Calculated properties

## Pd3Mg7 [Im-3m]
DFT-r2SCAN results
remark: doubtful
density of states within about 0.4 eV of the Fermi energy: 0.345 states/eV per atom

## SrGeH6 [Fm-3m]
DFT-PBEsol results
remark: doubtful
harmonic average of the effective mass of holes over crystal directions: 0.836 m0